Formula; Space group; System; Functional; High-frequency dielectric constant ε_∞ used in the AMSET calculation
Ca3SbN; Pm-3m; -; perturbation theory (r2SCAN); 8.7
anorpiment (As2S3); P-1; -; perturbation theory (r2SCAN); 6.3
BiScTe3; P2/m; temperature: 600, bands: hse06, carriers: electrons, doping: 19; perturbation theory (r2SCAN); 14.0
Zn3Al2Te6; C2; temperature: 900, bands: hse06, carriers: electrons, doping: 19; perturbation theory (r2SCAN); 7.6
As2Se3; Pnma; -; perturbation theory (r2SCAN); 14.3
Ca2Ni3O8; C2/m; -; perturbation theory (r2SCAN+U); 6.8
GeBr2F2; C2/c; -; perturbation theory (r2SCAN); 2.7
RuGa2; Fddd; temperature: 600, bands: hse06, carriers: holes, doping: 19; perturbation theory (r2SCAN); 24.6